AgY₄Te₃ [Cmmm, #65] by r2SCAN+rVV10 → CIELAB lightness L* 63, color coordinate a* 4, b* 8, CIELAB chroma C* 9
Nb5Si3 [I4/mcm] by r2SCAN → CIELAB lightness L* 78, color coordinate a* 1, b* 2, CIELAB chroma C* 2
Pd₈NbMg₂ [C2/m, #12] by r2SCAN → CIELAB lightness L* 84, color coordinate a* -2, b* 0.00, CIELAB chroma C* 2
AlAg₂La [P6₃/mmc, #194] by r2SCAN → CIELAB lightness L* 79, color coordinate a* -1, b* 3, CIELAB chroma C* 3
Bi₃Zr₁₀Sb₃ [P6̄2m, #189] by r2SCAN → CIELAB lightness L* 74, color coordinate a* 4, b* 2, CIELAB chroma C* 5
W₂Nb [I4/mmm, #139] by r2SCAN → CIELAB lightness L* 79, color coordinate a* 2, b* 2, CIELAB chroma C* 3
Ir₇Ru₃ [C2/m, #12] by r2SCAN → CIELAB lightness L* 89, color coordinate a* 0.00, b* 0.00, CIELAB chroma C* 1
PdTeS [C2/m, #12] by r2SCAN → CIELAB lightness L* 82, color coordinate a* 0.00, b* 8, CIELAB chroma C* 8
Tc₃Nb₂Ta [P4/mmm, #123] by r2SCAN → CIELAB lightness L* 83, color coordinate a* 2, b* 5, CIELAB chroma C* 5
Al₃Cu₂ [R3̄m, #166] by r2SCAN → CIELAB lightness L* 89, color coordinate a* 2, b* 2, CIELAB chroma C* 3
YMg6Zn2 [P4/mmm] by r2SCAN → CIELAB lightness L* 90, color coordinate a* 1, b* -4, CIELAB chroma C* 4
Sn₃Pt₄Ba₂As [P4̄m2, #115] by r2SCAN → CIELAB lightness L* 80, color coordinate a* 0.00, b* 18, CIELAB chroma C* 18
GaMg₂Y [P4/mmm, #123] by r2SCAN → CIELAB lightness L* 82, color coordinate a* -3, b* 1, CIELAB chroma C* 4
PdSrP [P6̄m2, #187] by r2SCAN → CIELAB lightness L* 73, color coordinate a* 0.00, b* 1, CIELAB chroma C* 1
SnAuY₂ [Amm2, #38] by r2SCAN → CIELAB lightness L* 76, color coordinate a* -3, b* 9, CIELAB chroma C* 10
Y₅SbTe₄ [I4/mmm, #139] by r2SCAN+rVV10 → CIELAB lightness L* 53, color coordinate a* 3, b* -3, CIELAB chroma C* 4
half-Heusler CoMnSb by r2SCAN → CIELAB lightness L* 75, color coordinate a* -4, b* 2, CIELAB chroma C* 5
Y3IrPd2 [Cmmm] by r2SCAN → CIELAB lightness L* 74, color coordinate a* 6, b* 10, CIELAB chroma C* 12
Pt₄IrU [F4̄3m, #216] by r2SCAN → CIELAB lightness L* 84, color coordinate a* 0.00, b* 2, CIELAB chroma C* 2
Sr5MgZn4 [P4/mmm] by r2SCAN → CIELAB lightness L* 83, color coordinate a* -2, b* 1, CIELAB chroma C* 2
Sc2Pt2GeSi3 [Cm] by r2SCAN → CIELAB lightness L* 78, color coordinate a* 0.00, b* 0.00, CIELAB chroma C* 0.00
Zn₂SrSi₂ [P2₁/m, #11] by r2SCAN → CIELAB lightness L* 76, color coordinate a* 2, b* -7, CIELAB chroma C* 7
La2CoCuN [P4/mmm] by r2SCAN → CIELAB lightness L* 77, color coordinate a* 0.00, b* 5, CIELAB chroma C* 5
SrAu3 [Pnma] by r2SCAN → CIELAB lightness L* 77, color coordinate a* 4, b* 7, CIELAB chroma C* 8
AuAgPt₂Sc₄ [R3̄m, #166] by r2SCAN → CIELAB lightness L* 68, color coordinate a* 13, b* 23, CIELAB chroma C* 27
Pt₄Y₃Si₄ [Immm, #71] by r2SCAN → CIELAB lightness L* 75, color coordinate a* 0.00, b* 5, CIELAB chroma C* 5
CuPdRhSe4 [Imma] by r2SCAN → CIELAB lightness L* 75, color coordinate a* 0.00, b* -4, CIELAB chroma C* 4
CuPd₅Sb [P4/mmm, #123] by r2SCAN → CIELAB lightness L* 81, color coordinate a* 0.00, b* 2, CIELAB chroma C* 2
Rh₃Co₂ [C2/m, #12] by r2SCAN → CIELAB lightness L* 88, color coordinate a* 0.00, b* 4, CIELAB chroma C* 4
Ir₃HfMg₂ [Cmmm, #65] by r2SCAN → CIELAB lightness L* 78, color coordinate a* 2, b* 6, CIELAB chroma C* 7
CaNi4B4 [P42/n] by r2SCAN → CIELAB lightness L* 75, color coordinate a* 1, b* 1, CIELAB chroma C* 2
ZnCu₄NiMg₂ [P4/mmm, #123] by r2SCAN → CIELAB lightness L* 87, color coordinate a* -1, b* 13, CIELAB chroma C* 13